{"formula": "P-3m1 SnS2(0001) on Fm-3m CeO2(111)", "xc": "r2SCAN+rVV10", "work of separation (WoS) [J m-2]": 0.49, "minimum distance across the interface d_min [Å]": 3.22, "interfacial dipole [eV]": -0.29}